Simulation summary

Formula  Space group  experimental value  Method  Remark  Result
junction between β-Ga1.5In0.5O3 and β-In0.25Al0.75GaO3 on β-In0.25Ga1.75O3(−201)  -  -  a dielectric-dependent hybrid with spin–orbit coupling  -  electron barrier from the first layer into the second 0.602 eV; calculated first layer's gap 4.54 eV; calculated second layer's gap 5.32 eV
C2/c MgGeO3(110) on Pm-3m TlCl(110)  -  -  r²SCAN+rVV10  -  work of separation 0.719 J/m²; shortest distance across 2.36 Å; interface dipole 0.577 eV
film of Pt(001) on orthorhombic perovskite-type SrHfO3(001)  -  -  r²SCAN+rVV10  this method failed a lab check: a work of adhesion's change between two substrates  work of separation 1.68 J/m²; work of adhesion (at most twice the metal's surface energy) 1.68 J/m²; contact angle 109 degrees
Fd-3m YPt2(100) on F-43m BeS(100)  -  -  r²SCAN+rVV10  -  shortest distance across 2.14 Å; interface dipole -0.745 eV
CdF2(111) on CdCl2(0001)  -  -  r²SCAN+rVV10  -  work of separation 0.383 J/m²; shortest distance across 3.04 Å; interface dipole 0.722 eV
Ni3S2(10-11) on BaSnO3(100)  -  -  r²SCAN+rVV10  -  shortest distance across 2.04 Å; interface dipole 0.489 eV
SrTiO3(110) on Sb2S3(100)  -  -  r²SCAN+rVV10  -  work of separation 0.554 J/m²; shortest distance across 2.86 Å; interface dipole 0.232 eV
2D heterostructure BiTeI/Sb2Te3  -  -  HSE06 with r²SCAN's spin-orbit shift  -  calculated lower sheet's gap 0.718 eV; calculated upper sheet's gap 1.17 eV
hexagonal GaN(11-20)/TiO2(112) (I41/amd) interface  -  the interface of GaN with TiO2: valence band offset = 0.09 eV (GaN's edge is the higher, oxidised Ti film, XPS), conduction band offset = 0.34 eV (GaN's edge is the higher, oxidised Ti film, XPS)  r²SCAN+rVV10 with HSE06 band edges  -  valence offset (film less substrate) 1.26 eV; conduction offset (film less substrate) 0.863 eV
HfPbO4  I41/a, #88  -  DD-r²SCANH with spin-orbit coupling  -  excess of the least direct gap over the band gap by DD-r2SCANH 0.00 eV
Fm-3m BaO(100) on Fm-3m LiF(100)  -  -  r²SCAN+rVV10  -  work of separation 0.630 J/m²; shortest distance across 2.01 Å; interface dipole -0.999 eV
PbS(111)/Zn2SiO4(12-3-1) interface, lattice match 2  -  -  r²SCAN+rVV10 with HSE06 band edges  -  valence offset (film less substrate) 3.06 eV; conduction offset (film less substrate) -1.35 eV